DFT results

[LAK] tetragonal AISe (AgInSe₂) (P4₂/m, No. 84), +1% [100] uniaxial strain, lateral dimensions fixed: computed electronic band gap = 2.6 eV; vs expt.: unstrained AgInSe2 (chalcopyrite, I-42d): band gap 1.2 eV (direct)
[HSE06 hybrid DFT] orthorhombic Cu₂ZrSe₂Te (Imm2, No. 44): computed electronic band gap = 1.1 eV
[DFT (PBEsol)] tetragonal BST 50/50 (BaSrTi₂O₆) (P4/mmm, No. 123), at the lattice parameters of BaSrZr₂O₆: computed electronic band gap = 1.5 eV; vs expt.: Ba0.5Sr0.5TiO3 (alloy, Pm-3m): optical gap 3.96 eV (film)
[HSE06 hybrid DFT] rhombohedral HfCr₃C₂N₂ (R3̄m, No. 166) (remark: not the ground state): computed electronic band gap = 0.0 eV
[rSCAN] orthorhombic Ca₂Ga₂O₅ (Ima2, No. 46), (001) in-plane biaxial strain of +2%: computed electronic band gap = 2.5 eV
[HSE06 hybrid DFT] Sr3Zn (P4/mmm), +2% biaxial strain in the (001) plane: computed electronic band gap = 0.0 eV
[RS-DDH] GeS2 (I-42d): computed electronic band gap = 4.1 eV; vs expt.: GeS2 (amorphous): optical gap 3.07 eV (298 K, Tauc gap)
[HSE06 hybrid DFT] cubic UCo₄Sn (F4̄3m, No. 216), uniaxial strain ε = +1.5% along [111]: computed electronic band gap = 0.0 eV
[r2SCAN meta-GGA] Ru5Co3PtNi (P4mm): computed electronic band gap = 0.0 eV
[DFT-LDA] WAlO4 (C2/m), +2% biaxial strain in the (100) plane: computed electronic band gap = 1.0 eV
[HSE06 hybrid DFT] tetragonal Sc₆AlN₇ (I4/mmm, No. 139), at a pressure of 1.5 GPa: computed electronic band gap = 1.0 eV
[r2SCAN meta-GGA] tetragonal TaNbSn₄ (I422, No. 97), +4.5% (110) biaxial strain, out-of-plane dimension fixed: computed electronic band gap = 0.0 eV
[HSE06 hybrid DFT] rhombohedral SrZnAsH (R3̄m, No. 166), at the lattice parameters of CaZnAsH: computed electronic band gap = 1.3 eV
[HSE06 hybrid DFT] ScInB2O6 (R-3): computed electronic band gap = 6.0 eV
[mBEEF] rhombohedral Pd₂Se₃ (R3̄m, No. 166), at a pressure of 3 GPa: computed electronic band gap = 0.0 eV
[r2SCAN meta-GGA] rhombohedral MoPd (R3̄m, No. 166): computed electronic band gap = 0.0 eV
[PBEsol+DMFT] Mg3Mn3Se2Te4 (P3m1): computed electronic band gap = 1.4 eV
[DSH] Cd2Zn2STe3 (R3m): computed electronic band gap = 1.3 eV
[HSEsol] rhombohedral ZnPbO₃ (R32, No. 155): computed electronic band gap = 1.4 eV
[r²SCAN+D4] tetragonal Cs₃Au₂Cl₃IBr (I4̄m2, No. 119): computed electronic band gap = 0.8 eV
[DFT-LDA] monoclinic Fe₃Au₈ (C2/m, No. 12), at the lattice parameters of Fe₃Pd₈: computed electronic band gap = 0.0 eV
[HSE06 hybrid DFT] monoclinic Y₃ScPt₄Ag₄ (Cm, No. 8), uniaxial strain ε = +3.6% along [100]: computed electronic band gap = 0.0 eV
[HSE06@PBE] orthorhombic KNaTa₂O₆ (Amm2, No. 38), (001) in-plane biaxial strain of +3%: computed electronic band gap = 3.8 eV
[WC] TiTaRu3Al3 (Pmm2): computed electronic band gap = 0.0 eV